Within ωB97X-D3(BJ), the W(CH₃)₅(OH) + H₂O → W(CH₃)₄(OH)₂ + CH₄ protolysis transition state in the gas phase (singlet pathway) is found to have a bond-breaking W···C distance of 2.46 Å, a W–C Mayer BO (bond being broken) of 0.58, a bond-breaking H···O distance of 1.23 Å, a H–O Mayer BO (bond being broken) of 0.47, a length of the forming W–O bond of 2.22 Å and a Mayer bond order of the forming W-O bond of 0.51.
the transition state of the gas-phase protolysis W(CH3)5(NH2) + NH3 → W(CH3)4(NH2)2 + CH4 (singlet path) was studied in ωB97X-D3(BJ), where its bond-breaking W···C distance equals 2.52 Å, its W–C Mayer BO (bond being broken) equals 0.53, its bond-breaking H···N distance equals 1.34 Å, its H–N Mayer BO (bond being broken) equals 0.37, its length of the forming W–N bond equals 2.17 Å and its Mayer bond order of the forming W-N bond equals 0.73.